compound, space group, system, method, EA [eV]
CdHg2Zn2Te5, R3m, "(010) surface, 6.7 Å film", DFT-HSE06, 3.66